Computed values

DFT-HSE06 predicts that a Tc_Ti center in antiferrodistortive SrTiO3 (charge -1, spin 1, about C2h symmetry, nucleus: O with 2 Ti at 1.91 to 2.00 Å and 2 Sr at 2.65 to 2.71 Å, 4.42 Å from the atom with the most spin, mean of 4 alike) (remark: some of the distortion may be the host's own) has a ¹⁷O isotropic hyperfine coupling constant of -0.57 MHz, an anisotropic part b of the ¹⁷O hyperfine interaction (A∥ = a_iso + 2b) of -0.35 MHz, a ¹⁷O quadrupolar coupling constant C_Q of -1.09 MHz, a quadrupolar asymmetry parameter η_Q of 0.06, a spin-up minus spin-down electron count in the atom's Voronoi cell of 0.002 electrons and a spin-up minus spin-down p occupation in the atom's PAW sphere of 0.004 electrons.
DD-PBE0 on HSE06 geometries gives a Ga_P center in zinc-blende InP (space group F-43m) (charge 0, spin 1, about C3v symmetry, nucleus: In with 4 P at 2.56 Å, 4.92 Å from the atom with the most spin, mean of 3 alike) (remark: the ground state is unsure; the isotropic part lacks core polarization) an indium-115 isotropic HFC constant of -11.7 MHz and a b(¹¹⁵In) (A∥ = a + 2b) of -0.37 MHz.
r2SCAN+rVV10 with HSE06 band edges predicts that Zr on Ga's site in GaAlSb2 (space group P-4m2) (an ordered alloy) (remark: such peaks were too low in GaN; this method missed its lab check on levels) has a peak emission energy E_em for hole capture at charge 0 (if radiative) of 0.59 eV.
LAK on r2SCAN geometries predicts that an O atom (bonded to 2 In and 1 Ga; 2.08 Å from the defect) at an O vacancy (charge 0; the missing O was bonded to 2 In and 2 Ga; nearest metals Ga at 1.7 Å, In at 2.3 Å, Ga at 2.4 Å, In at 2.5 Å and Ga at 3.5 Å) in amorphous In-Ga oxide (In:Ga = 3:1) (remark: such values missed their lab check; a learned potential made the glass; the structure isn't a minimum in HSE06; it may ionize in a larger cell) has a C_Q(¹⁷O) of 6.06 MHz.
LAK on r2SCAN+rVV10 geometries predicts that carbon-doped 2H-WSe2 (P63/mmc) at a doping level of 6.7×10²⁰ atoms/cm³ (2.08% Se-site substitution) (bulk layered crystal, periodic array of neutral dopants, at the undoped r2SCAN+rVV10 lattice, no spin-orbit coupling) (remark: not checked against measurements; the valence band edge is ill-defined) has a calculated mean energy of the in-gap impurity band above the valence band maximum of 0.60 eV, a calculated E_min − E_VBM for the impurity band in the gap of 0.58 eV, a calculated energy above the VBM of the top of the impurity band in the bandgap of 0.65 eV, a degree of filling of the impurity band in the forbidden gap of 0.0 %, a C character of the in-gap impurity band of 17 % and a proportion of the impurity-induced gap states on the carbon atom's nearest neighbours of 10 %.
r2SCAN with HSE06 band edges gives a Pd_Al center in cubic AlP (remark: less sure for a partly filled d or f shell; a charge may not be stable) a (-1/-2) charge transition level above the VBM of 2.10 eV and a (-1/-2) charge transition level below the CBM of 0.18 eV.
ωB97M-V/SMD//B3LYP-D4 with 12 explicit outer waters predicts that Ir(C2H8N2)(H2O)4³⁺ (aq) (octahedral, singlet, ligand bound by 2 amine N; ligand, in any protonation state: ethylenediamine) has a summed IAO partial charge of the outer waters of 0.75 e.
r2SCAN+rVV10 gives the etch step (*O)SiF3 + Cl2(g) → *OCl + SiClF3(g) (Cl2 breaking the last Si-O back bond; once the site has reacted with 3 HF) on bare α-quartz SiO2(0001), closed by siloxane bridges (1.44 nm² cell) a barrier ZPE correction (referenced to the adsorbed initial state) of -0.01 eV, a zero-point vibrational energy (ZPVE) contribution to the transition state energy relative to isolated reactants of 0.00 eV, a ZPE(adsorbed reactant state) − ZPE(separated reactants) of 0.01 eV and a ZPE(separated products) − ZPE(separated reactants) of -0.02 eV.
RPBE//rev-vdW-DF2 gives the reaction Rh(acac)(cod)* + O* → Rh(acac)* + cyclo[CH(O)CH2CH2CHCHCH2CH2CH]* on Rh(211) (acac: acetylacetonate, cod: 1,5-cyclooctadiene) (remark: the barrier may be far too high, as the path may not begin at the reactant's lowest pose; only an estimate, as no saddle converged) an E_TS − E_IS, with the reactants adsorbed separately as the initial state of 2.02 eV.
DFT-HSE06 predicts that monoclinic (P21/c) Hf0.5Zr0.5O2 with Se on 6.25% of the anion sites (stress-free, one quasi-random Hf16Zr16O60Se4 cell) (remark: not checked against measurements) has a minimum pseudocubic lattice parameter of 5.241 angstrom, a second-longest pseudocubic lattice parameter of 5.272 angstrom and a longest pseudocubic lattice constant of 5.276 angstrom.
r2SCAN on r2SCAN+rVV10 geometries gives a surface O atom (bonded to 2 Al, and to Zn of the adsorbate; 0.1 Å above the adsorbate-free surface's top heavy atom; one of 2 alike) beside reacted ZnEt2 (split into C2H5Zn (on O) and C2H5 (on Al)) on bare non-crystalline Al2O3 (coverage 0.90 per nm²) (remark: one small patch, and a learned potential made the glass; other products may be lower) an atoms-in-molecules (AIM) charge on O in the ground state of -1.55 e, a Bader charge of O with the core hole (hole charge included) of -0.90 e and a spread of initial-state O 1s binding-energy shifts over like sites (maximum minus minimum) of 0.14 eV.
r2SCAN on r2SCAN+rVV10 geometries predicts that intact adsorbed SiH3 on clean Mo(110) (coverage 0.89 per nm²) (remark: at best metastable, as a reacted form is lower) has a work function with the adsorbate present of 4.51 eV.
rev-vdW-DF2 predicts that the reaction Ru(hfac)2(CO)2* → Ru(hfac)2(CO)* + CO* on Ru(0001) precovered with 13.2 Al per nm² (1.59 nm² cell, hfac: hexafluoroacetylacetonate) (remark: the surface itself rearranges; the search may have missed a lower arrangement of the layer) has a length of the breaking Ru-C bond in the transition state of 2.66 angstrom, an imaginary frequency of the transition state (magnitude, rigid slab) of 30 1/cm, a Bader charge on the adsorbate in the transition state (net) of -3.95 e and a ZPE difference between transition state and initial state of -0.01 eV.
DFT-HSE06 gives the Cl_O-Ta_Zr associate in monoclinic ZrO2 (space group P21/c) (charge +1, spin 1/2, on the O site with 3 Zr at a mean 2.09 Å, about C1 symmetry, nucleus: O with 1 Ta at 2.03 Å and 3 Zr at 2.17 to 2.30 Å, 2.03 Å from the atom with the most spin) a ¹⁷O isotropic hyperfine coupling constant of -1.01 MHz, an anisotropic part b of the ¹⁷O hyperfine interaction (A∥ = a_iso + 2b) of -8.62 MHz, a ¹⁷O quadrupolar coupling constant C_Q of -1.01 MHz, a quadrupolar asymmetry parameter η_Q of 0.81, a spin-up minus spin-down electron count in the atom's Voronoi cell of 0.067 electrons and a spin-up minus spin-down p occupation in the atom's PAW sphere of 0.025 electrons.
r2SCAN+rVV10 gives one N2 molecule in amorphous MgAl2O4 (at one cell's lowest site, centred 2.54 Å from the nearest atom of the undisturbed glass, closest contact N to Mg 2.45 Å, at rest) (remark: a learned potential made the glass) a rigid-host harmonic ω_max of the guest of 2480 1/cm, a guest harm. vib. freq. (2nd highest, glass fixed) of 280 1/cm, a rigid-host harmonic frequency ω of guest mode 3 (in descending order of frequency) of 260 1/cm, a 4th highest guest harmonic frequency in the frozen-host approximation of 240 1/cm, a 5th highest guest harmonic frequency in the frozen-host approximation of 190 1/cm and a 6th highest guest harmonic frequency in the frozen-host approximation of 180 1/cm.
B2GP-PLYP-D3(BJ)//ωB97X-D3(BJ) gives the gas-phase dissociative ionization e⁻ + Hf(NMe2)3(OAc) → Hf(NMe2)2(OAc) + NMe2⁺ (rearranged) + 2 e⁻ (remark: not checked against measurements) a thermodynamic threshold (T = 0 K) of 10.00 eV.